Computed values

At the an estimate of the branch point (r2SCAN) level, Mg₃Se₂S in Cc shows an E_BP − E_VBM of 2.24 eV.
According to an estimate of the branch point (r2SCAN), indium gallium nitride (InGaN₂) in I4̄2d has an E_BP − E_VBM of 1.50 eV.
At the an estimate of the branch point (r2SCAN) level, magnesium mercury selenide (MgHgSe₂) in I4̄2d shows an E_BP − E_VBM of 1.35 eV.
According to an estimate of the branch point (r2SCAN), calcium cadmium arsenide (Ca₂CdAs₂) in Cm has an E_BP − E_VBM of 0.37 eV.
According to an estimate of the branch point (r2SCAN), MgB₂O₄ in Pbcn has an E_BP − E_VBM of 3.42 eV.
According to an estimate of the branch point (r2SCAN+rVV10), magnesium zinc sulfide (MgZn₂S₃) in Cmc2₁ has an E_BP − E_VBM of 1.83 eV.
According to an estimate of the branch point (r2SCAN+rVV10), In₅P₃S₃ in Pmm2 has an E_BP − E_VBM of 0.60 eV.
According to an estimate of the branch point (r2SCAN), Zn2NCl in Pna21 has an E_BP − E_VBM of 2.06 eV.
At the an estimate of the branch point (r2SCAN) level, SrGa₂As₂O₇ in Pnma shows an E_BP − E_VBM of 1.62 eV.
At the an estimate of the branch point (r2SCAN) level, magnesium zinc selenide (MgZn₄Se₅) in P3m1 shows an E_BP − E_VBM of 1.31 eV.
According to an estimate of the branch point (r2SCAN), orthorhombic ZnGeN₂ has an E_BP − E_VBM of 1.92 eV.
According to an estimate of the branch point (r2SCAN+rVV10), wurtzite CdTe in P6₃mc has an E_BP − E_VBM of 0.85 eV.
According to an estimate of the branch point (r2SCAN+rVV10), Ge₈Te₇Se in R3m has an E_BP − E_VBM of -0.34 eV.
At the an estimate of the branch point (r2SCAN) level, Zn₃Se₂S in Cc shows an E_BP − E_VBM of 1.34 eV.
At the an estimate of the branch point (r2SCAN+rVV10) level, gallium aluminum nitride (GaAl₂N₃) in Cm shows an E_BP − E_VBM of 2.47 eV.
According to an estimate of the branch point (r2SCAN), CdIn2GeN4 in Pmn21 has an E_BP − E_VBM of 1.57 eV.
According to an estimate of the branch point (r2SCAN), MgIn₂GeN₄ in I4̄2m has an E_BP − E_VBM of 1.70 eV.